Compound  Space group  System  Theory  Remark  Result
zirconium titanium tantalum silicide (ZrTiTa2Si2)  P4mm  -  DFT-r2SCAN  without LO-TO splitting  highest optical phonon frequency at Γ 391 1/cm
BaMgPH  P63mc  -3% biaxial strain in the (0001) plane  DD-RSH-CAM  -  calculated minimum direct band gap 2.586 eV
Sr4SSe3  R-3m  -  DFT-r2SCAN  -  average volume per atom 30 A^3/atom
GaSeS  Pmna  -  PET-OMat-S (machine-learned potential)  -  lowest optical phonon frequency at Γ (imaginary shown as negative) 41.57 1/cm